Simulation summary

According to r2SCAN+D3(BJ), triclinic Al2O11Si2Sn2 (space group P-1) (remark: doubtful: the cell and its end members may not have kept one structure) has an energy relative to the composition-weighted average of Al2Si4O11 and Al2Sn4O11 in their P-1 forms of 107.4 meV/atom.